DFT results

With r²SCAN ΔSCF on r²SCAN+rVV10 geometries, we obtain for an N atom (in C6H18N3Si; bonded to 2 C and Si, and to Ru of the surface; one of 2 alike) of reacted SiH(NMe2)3 (split into C6H18N3Si (on Ru) and H (on Ru)) on clean Ru(0001) (areal coverage of 0.99 per square nanometer) (remark: its lab check passed, but had no case like this; other products may be lower) an EB(N 1s) (EF = 0, calibrated to one experimental line) of 399.05 eV.
Calculations on an N atom (in C12H34N4Zr; bonded to 2 C and Zr; one of 2 alike) of reacted Zr(NEtMe)4 (turned into C12H34N4Zr (with H2 from the slab, on O)) on OH-terminated amorphous SiO2 (4.1 OH nm⁻²) (areal coverage of 0.69 per square nanometer) with r²SCAN ΔSCF on r²SCAN+rVV10 geometries (remark: its lab check passed, but had no case like this; one small patch, and a learned potential made the glass; the surface is metastable, as it has a lower form; other products may be lower) yield a N 1s BE (vs. E_vac of the adsorbate-free surface, one-point calibration to experiment) of 403.81 eV.